Calculations on chromium atom replacing hafnium in a free-standing 1T-HfSe₂ monolayer with rev-vdW-DF2 (remark: depends on the cell's size; not checked against measurements) yield a formation energy when neutral (from bcc Cr and hcp Hf) of 2.87 eV.

Calculations on the conversion of surface-bound SiH₂N(C(CH₃)(NCH(CH₃)₂))(CH(CH₃)₂) to surface-bound SiHN(C(CH₃)(NCH(CH₃)₂))(CH(CH₃)₂) plus one hydrogen adatom on the cobalt/silicon-terminated (110) face of CoSi₂ with optB88-vdW//rev-vdW-DF2 (remark: not checked against measurements) yield a reaction energy (each species adsorbed separately) of 0.05 eV.

Calculations on an O atom (neighbours Ga at 1.92 Å (which has 4 O), In at 2.11 Å (5 O), In at 2.25 Å (6 O), In at 2.45 Å (5 O)) in amorphous In-Ga-Zn oxide (In:Ga:Zn = 2:1:1) (defect-free, quenched sample 3, 1 eV broadening, energy scale calibrated to ZnO's measured peak) with LAK with a full core hole on r2SCAN geometries (remark: not checked against measurements; a learned potential made the glass) yield a peak cross-section of the O K-edge absorption (1st of 4 peaks) of 1.20 Mb, a peak cross-section of the O K-edge absorption (2nd of 4 peaks) of 0.77 Mb, a peak cross-section of the O K-edge absorption (3rd of 4 peaks) of 0.62 Mb and a peak cross-section of the O K-edge absorption (4th of 4 peaks) of 0.46 Mb.

With harmonic transition-state theory on RPBE//rev-vdW-DF2, we obtain for the reaction Cu(dmap)2* → Cu(dmap)* + dmap* on Al-terminated θ-CuAl2(001) precovered with 3.8 CH3 per nm² (1.83 nm² cell, dmap: 1-dimethylamino-2-propoxide) (remark: the saddle has no imaginary mode on a rigid slab; the surface itself rearranges; the layer rearranges into a higher form than its reference, and a lower one may exist; the search may have missed a lower arrangement of the layer; may be too fast, as any rise to the separated fragments isn't counted) a log10 of the reaction probability per collision from the gas (300 °C, if the layer doesn't block it) of 0.0.